gadolinium- and scandium-doped Pca2_1 ZrO<sub>2</sub> with the two dopants on 6.25% and 6.25% of the cation sites respectively and 3.12% of the O sites vacant for charge compensation, stress-free, one quasi-random Zr28Gd2Sc2O62 cell by r2SCAN (remark: not checked against measurements; a more distorted form of the stress-free polar phase is lower) -> B<sub>H</sub> 199 GPa, arithmetic mean of the Voigt and Reuss shear moduli 89 GPa
Pca2₁ HfO<sub>2</sub> with 9.38% Ce on the cation sites, stress-free, one quasi-random Hf29Ce3O64 cell by LDA (remark: not checked against measurements) -> B<sub>H</sub> 234 GPa, arithmetic mean of the Voigt and Reuss shear moduli 111 GPa
polar orthorhombic (space group No. 29) HfO<sub>2</sub> with Si on 6.25% of cation sites, the dopants arranged to fill adjacent cation planes normal to c in turn, stress-free, Hf30Si2O64 cell by r2SCAN (remark: not checked against measurements; uncertain, as one strain is very soft) -> B<sub>H</sub> 191 GPa, arithmetic mean of the Voigt and Reuss shear moduli 89 GPa
tetragonal P42/nmc ZrO<sub>2</sub> with Fe substituting 12.5% of the cation sites and charge-compensating vacancies on 3.12% of the O sites, stress-free, one quasi-random Zr28Fe4O62 cell by r2SCAN+rVV10 (remark: not checked against measurements; the tetragonal cell is distorted, and is tetragonal only on average) -> B<sub>H</sub> 204 GPa, arithmetic mean of the Voigt and Reuss shear moduli 80 GPa